When Sn₃SSe₅ in No. 146 is calculated with rVV10 (remark: doubtful: the gap is so narrow that the bands may be inverted), the harmonic average of the effective mass of holes over crystal directions is 0.551 m_e.